DFT results

CdPbSe2 in R-3m by AM05 → calculated energy gap 0.39 eV
Sn5SSe2Te2 in R3m, on the lattice of Pb5SSe2Te2 by HISS → calculated energy gap 0.57 eV
F6IRb in R-3, at the lattice parameters of CsIF6 by DFT-HSE06 → calculated energy gap 5.08 eV
Ga3AlP2As2 in Fmm2, +1.8% shear strain between [010] and [001] by DFT-HSE06 → calculated energy gap 1.85 eV
PdSnTe2 in R-3m by WC → calculated energy gap 0.00 eV
AuCdCuGeS3Te in P1, under 2 GPa pressure by DFT-HSE06 → calculated energy gap 1.00 eV
Ba2Cl6CsNa in R3 by DD-RSH-CAM → calculated energy gap 8.68 eV
Pb2ZnSSe2 in P-3m1 by DFT (LDA) → calculated energy gap 0.00 eV
Br4Na2Sr in C2/m by r2SCAN+D3(BJ)-ATM → calculated energy gap 4.91 eV
MnPtRhSn in F-43m by AM05+SOC → calculated energy gap 0.00 eV
Fe2PdPt in P4/mmm, under biaxial strain of +2.4% in the (001) plane by DFT-r2SCAN → calculated energy gap 0.00 eV
SiSnSrZn2 in I4mm, at the lattice parameters of SrZn2GaSi by DFT (LDA) → calculated energy gap 0.00 eV
BiCd2O6Sb in R-3, at the lattice parameters of Zn2BiSbO6 by HISS → calculated energy gap 3.85 eV
Ag2AsBa2Sb in P-6m2 by B3LYP → calculated energy gap 0.57 eV
CHf2Se in R3m by DFT-r2SCAN → calculated energy gap 0.00 eV
ZrS2 in R-3m, +3% biaxial strain in the (0001) plane by GW (G0W0@r2SCAN) → calculated energy gap 1.85 eV; vs observed: unstrained ZrS2 (1T, P-3m1): band gap = 1.68 eV